Calculated properties

With r²SCAN, we obtain for NbMoCo6 in Pmm2 a minimum Co–Co interatomic distance of 2.38 Å, a Mo–Co nearest-neighbor distance of 2.52 Å and a Nb–Co nearest-neighbor distance of 2.54 Å. Calculations on YHfPt4Si2 in Amm2, orthorhombic with r²SCAN yield a mean interband ε″ (800–2500 nm) of 16. Calculations on HfZrCo4 in F-43m with r²SCAN yield an absolute local spin moment on Hf including SOC of 0.29 Bohr magnetons, an absolute local spin moment on Zr including SOC of 0.33 Bohr magnetons, an absolute local spin moment on Co including SOC of 1.36 Bohr magnetons and a total spin moment M_spin with spin–orbit coupling (SOC) of 4.03 μB per formula unit. With r²SCAN, we obtain for Ba3WO6 in P21/c, monoclinic a conduction-band effective mass along b of 0.65 m_e, a conduction-band effective mass at 16° from the a axis of 0.71 m_e and a conduction-band effective mass at 16° from the normal to the (001) plane of 1.4 m_e.